CaFeSi2O6 (C2/c), spins alternating (001) planes
functional: LAK
largest spin moment on one atom: 3.671 μB

FeCo2Ga4 (I4/mmm), +1.2% biaxial strain parallel to (001)
functional: GGA-PBEsol
largest spin moment on one atom: 0.000 μB
energy relative to the unstrained cell: 2.332 meV/atom
mean in-plane stress, positive in tension: 2.601 GPa
spin polarisation near the Fermi level: -6.15 %

Pb2NiF6 (P-3m1), same cell size and shape as Ba2NiF6
functional: rSCAN
largest spin moment on one atom: 1.736 μB

C16H28CuN2O2 (C2/c), -2.25% biaxial strain parallel to (100)
functional: r²SCAN+D3(BJ)
largest spin moment on one atom: 0.614 μB
energy relative to the unstrained cell: 0.227 meV/atom
mean in-plane stress, positive in tension: -0.356 GPa

Eu2H3Cl (P-3m1)
functional: PBEsol+U
largest spin moment on one atom: 6.726 μB

Li2MnSnSe4 (I-4), (110) biaxial strain, ε∥ = +3%, ε⊥ = 0
functional: HSE
largest spin moment on one atom: 4.489 μB

NiAg2Mn2O6 (R3)
functional: r²SCAN
largest spin moment on one atom: 2.839 μB

Li2CrI4 (C2/m)
functional: GGA-PBEsol
largest spin moment on one atom: 3.627 μB

Pu2O2S (P-3m1), +2.4% strain along [0001], no Poisson relaxation
functional: HSE12s
largest spin moment on one atom: 4.460 μB
energy relative to the unstrained cell: 5.800 meV/atom
uniaxial stress, positive in tension: 4.087 GPa

KOsOCl4 (C2/m), [010] axis strained uniaxially by -1.6%
functional: r²SCAN+D3(BJ)
remark: doubtful: the k-mesh, or the interpolation on it, may be too coarse
largest spin moment on one atom: 0.660 μB

W3VSe8 (P-6m2), +0.8% biaxial strain parallel to (10-10)
functional: r²SCAN+D3(BJ)
largest spin moment on one atom: 1.080 μB

FeAg2ZnO4 (P2/m), ↑↑↓
functional: HSE
largest spin moment on one atom: 2.062 μB